| Formula | Space group | Case | Method | Remark | Result |
|---|---|---|---|---|---|
| VAu4 | I4/mmm | - | r2SCAN-L | - | DOS near E_F (about ±0.2 eV) 0.680 states/eV per atom |
| La₂CoCuC | P4/mmm, tetragonal | - | r2SCAN | - | DOS near E_F (about ±0.2 eV) 0.481 states/eV per atom; direction-averaged Drude plasma frequency 3.869 eV; basal-plane Drude plasma energy ħω_p 3.521 eV; ω_p ∥ c 4.485 eV; orientationally averaged ρλ figure of merit 17.14 10⁻¹⁶ Ω m²; (ρλ)_ab 20.54 10⁻¹⁶ Ω m² |
| Ca₂FeCo₃Si₂P₂ | C2, monoclinic | +2.4% biaxial strain in the (001) plane, other dimensions held | PBEsol | - | DOS near E_F (about ±0.2 eV) 0.524 states/eV per atom; E(ε) − E(0) 14.21 meV per atom; mean in-plane stress σ_∥ (positive = tensile) 6.179 GPa |
| Ca₃Sn | Pm3̄m, cubic | - | HSE06 | - | DOS near E_F (about ±0.2 eV) 0.142 states/eV per atom |
| CuAl2-type Ta₂Ni | - | - | r2SCAN+SOC | - | DOS near E_F (about ±0.2 eV) 0.874 states/eV per atom |
| La₄O | Pm3̄m, cubic | -2.4% biaxial strain in the (110) plane | TM | - | DOS near E_F (about ±0.2 eV) 1.061 states/eV per atom; E(ε) − E(0) 11.97 meV per atom; mean in-plane stress σ_∥ (positive = tensile) -2.749 GPa |
| TiVC2 | R3m | - | LDA | - | DOS near E_F (about ±0.2 eV) 0.595 states/eV per atom; avg. Fermi velocity v_F 2.412 10⁵ m/s |
| AgCuFe2O4 | P-6m2 | - | SCAN+rVV10 | - | DOS near E_F (about ±0.2 eV) 0.851 states/eV per atom; spin polarization near the Fermi level 11.07 %; largest atomic spin magnetic moment 2.957 μB |
| Sn₈PbSi | I4̄, tetragonal | on the lattice of Sn8GeSi | PBEsol | - | DOS near E_F (about ±0.2 eV) 0.043 states/eV per atom |
| ordered AlP₀.₅Sb₀.₅ | C2/m, monoclinic | on the lattice of Ga2PSb | BEEF-vdW | - | DOS near E_F (about ±0.2 eV) 0.408 states/eV per atom; avg. Fermi velocity v_F 8.316 10⁵ m/s |
| Nb₂PtSi₂ | Immm, orthorhombic | on the lattice of Nb2NiSi2 | r2SCAN | - | DOS near E_F (about ±0.2 eV) 0.300 states/eV per atom; direction-averaged Drude plasma frequency 3.832 eV; orientationally averaged ρλ figure of merit 18.63 10⁻¹⁶ Ω m² |
| TaNbSi₃C₅ | P3m1, trigonal | at 3 GPa | HSE06 | doubtful: the average over energy may be far from the value at the Fermi level itself, and can even change the other way | DOS near E_F (about ±0.2 eV) 0.255 states/eV per atom |
| Sc₆Sn₂O | Fm3̄m, cubic | - | mBEEF | - | DOS near E_F (about ±0.2 eV) 1.264 states/eV per atom |
| Zr3Co | Cmcm | - | MS-B86bl | - | DOS near E_F (about ±0.2 eV) 1.218 states/eV per atom |
| ordered GaP₀.₂₅Sb₀.₇₅ | Cm, monoclinic | -2.4% biaxial strain in the (001) plane | r2SCAN+SOC | - | DOS near E_F (about ±0.2 eV) 0.017 states/eV per atom |
| Ca₂Sn₃ | Immm, orthorhombic | - | HISS | - | DOS near E_F (about ±0.2 eV) 0.411 states/eV per atom |
| tungsten mononitride (WN) | Cm, monoclinic | - | MS-PBEl | - | DOS near E_F (about ±0.2 eV) 0.122 states/eV per atom |
| AuBPAs | Pmm2, orthorhombic | - | r2SCAN | - | DOS near E_F (about ±0.2 eV) 0.190 states/eV per atom; avg. Fermi velocity v_F 7.595 10⁵ m/s; direction-averaged Drude plasma frequency 4.253 eV; orientationally averaged ρλ figure of merit 21.30 10⁻¹⁶ Ω m² |
| Ti₂InAlC | P4/mmm, tetragonal | on the lattice of Sc2InAlC | MS2 | - | DOS near E_F (about ±0.2 eV) 0.919 states/eV per atom |
| FeNi₂Cu | P4/mmm, tetragonal | - | PBEsol | - | DOS near E_F (about ±0.2 eV) 0.787 states/eV per atom; avg. Fermi velocity v_F 3.672 10⁵ m/s; spin polarization near the Fermi level -41.24 %; polycrystalline shear modulus in the Voigt-Reuss-Hill approximation 86.90 GPa; Young's modulus (Voigt–Reuss–Hill average) 227.6 GPa; elastic tensor component C11 332.0 GPa |
| B19 VPt | Pmma | +0.8% uniaxial strain along [010] | MGGAC | - | DOS near E_F (about ±0.2 eV) 1.026 states/eV per atom; avg. Fermi velocity v_F 3.195 10⁵ m/s |
| Sc2ZrN3 | Immm | -0.5% uniaxial strain along [010] | r2SCAN | - | DOS near E_F (about ±0.2 eV) 0.186 states/eV per atom; E(ε) − E(0) 0.388 meV per atom; uniaxial stress (+ tensile, − compressive) -2.224 GPa |
| Sr₂ZnGa₃ | Cm, monoclinic | - | HSE03 | - | DOS near E_F (about ±0.2 eV) 0.304 states/eV per atom |
| GaAl3N3Sb | Cm | - | LDA | doubtful | DOS near E_F (about ±0.2 eV) 0.384 states/eV per atom |